Calculated properties

formula & case & theory & remark & result \\
\hline
planar-constrained hexagonal h-GaN with 8.33% of the cations replaced by Y & +3% biaxial strain relative to the wurtzite phase's (0001) plane, one Ga44Y4N48 SQS cell & LDA & not checked against measurements & cell parameter a 3.302 Å; lattice parameter c 4.750 Å \\
zinc-blende GaN co-doped with 2.08% Be on the cation sublattice and 2.08% O on the anion sublattice & fully relaxed Ga47BeN47O supercell, one special quasi-random structure & r2SCAN+rVV10 & not checked against measurements & cell parameter a 4.480 Å \\
wurtzite GaN with Zn on 16.7% of the cation sites and Si on 16.7% of the cation sites & (0001) film at -2% biaxial strain, one quasi-random Ga32Zn8Si8N48 cell & GGA-PBEsol & not checked against measurements & cell parameter a 3.090 Å; lattice parameter c 5.191 Å \\
Ca-substituted wurtzite Zn0.67Mg0.33O (8.33% cation-site substitution) & fully relaxed Zn28Mg16Ca4O48 supercell, one special quasi-random structure & r²SCAN & not checked against measurements & cell parameter a 3.296 Å; lattice parameter c 5.182 Å \\